tetragonal Bi4 F2 O1 Sr8 (I4/mmm), (103) surface, outermost layer Sr, subsurface F, from the bulk band edges by r²SCAN+rVV10 => ionization potential (IP) 2.5 eV
Sn4P3 (R-3m) by r2SCAN => total DOS at the Fermi energy calculated with SOC 0.24 per eV per atom
rhombohedral Bi2 Ga1 Ni1 O6 (R3), (0001) surface, outermost layer Bi, subsurface 3 O, from the bulk band edges by HSE06 => ionization potential (IP) 4.2 eV
tetragonal Cu1 F1 Sr1 Te1 (P4/nmm), H interstitial by r²SCAN with HSE06 band edges => number of unpaired electrons in the +1 charge state 0.00, number of unpaired electrons in the 0 charge state 1, number of unpaired electrons in the -1 charge state 0.00